Calculated properties

PBE-D4 run on cancrinite-type AlPO4 at 1.7 bar and 330 K, 20% Xe, balance Kr finished: selectivity = 23.6